Calculated properties

Pt on Si's site in zinc-blende SiGe (F-43m) (an ordered alloy, net spin 1 μB at charge +1 and 2 μB at charge 0) was studied in DD-r2SCAN (remark: the same atoms are lower as another defect; the spin is unsure; such barriers missed their lab check, and real ones can be far lower), where its Eb (Marcus), electron capture, q = +1 equals 1.27 eV and its non-radiative hole-capture barrier by Marcus theory, starting from charge state 0 equals 0.14 eV.
gas-phase negative ion formation via e⁻ + IrO2H → IrO2⁻ + H was studied in CCSD(T)//ωB97X-D3(BJ) (remark: not checked against measurements; some of this molecule's thresholds have a large triples correction), where its 0 K thermochemical limit for the reaction equals -0.07 eV.
Within scalar-relativistic r2SCAN, the Si + Te system (two neutral atoms in free space) (lowest electronic state found, unrestricted calculation) (remark: spin-contaminated, so the true ground state's may differ) is found to have a number of excess majority-spin electrons at a distance of 0.4 Å of 0.00.
CHCHCHC adsorbed on Ni(111) was studied in rev-vdW-DF2, where its net atoms-in-molecules (AIM) charge of the adsorbate equals -0.79 e, its Δφ on adsorption at 0.85 nm² per adsorbate equals -0.67 eV and its largest harmonic frequency of the adsorbed species equals 3057 cm-1.
cyclo[CH(SiI3)CHCHCHCH] adsorbed on Si-terminated C49-TiSi2(021) (axes a < c < b) was studied in RPBE//rev-vdW-DF2 (remark: the same calculation in rev-vdW-DF2 missed its lab check), where its energy of adsorption (negative = exothermic) equals 0.29 eV and its energy of formation from HI(g), SiH4(g), CH4(g) and H2(g) equals 5.17 eV.
an isolated pair of neutral N and Ti atoms (lowest electronic state found, relative to the separate atoms) was studied in scalar-relativistic MP2 (remark: not checked against measurements), where its interaction energy ΔE_int at 0.35 Å equals 962.7 eV, its interaction energy ΔE_int at 0.4 Å equals 697.6 eV, its interaction energy ΔE_int at 0.45 Å equals 519.0 eV, its interaction energy ΔE_int at 0.5 Å equals 387.4 eV, its interaction energy ΔE_int at 0.6 Å equals 211.4 eV and its interaction energy ΔE_int at 0.7 Å equals 114.8 eV.
Within r2SCAN+rVV10, one Ar atom in amorphous phosphosilicate with a 1:8 phosphorus-to-silicon atom ratio (represented by Si32P4O74) (single-cell bottleneck in a ring containing 9 silicon and 9 oxygen atoms, center-to-nearest-atom distance 1.56 Å in the pristine glass, closest approach 2.63 Å between Ar and O) (remark: the glass is a bond-switching model) is found to have a length of the activated jump of 3.8 Å, a max. net displacement of a matrix atom in the diffusion jump of 1.6 Å, a migration energy Em for that individual jump from its shallower side, computed with coarser settings of 0.70 eV and a ΔE‡ for that one hop from the deeper to the shallower site (coarser settings) of 1.23 eV.
Vac(Si) in disilicon dinitride oxide (Cmc21) (spin magnetic moments of 1 and 0 μB in charge states -1 and -2, respectively, metastable in charge state -2) was studied in HSE06 hybrid DFT (remark: one charge is never the lowest (negative U)), where its mass-weighted structural difference ΔQ = (Σ mi ΔR_i²)^½ between charge states -1 and -2 equals 1.31 amu^½ Å and its maximum atomic displacement between charge states -1 and -2 equals 0.14 Å.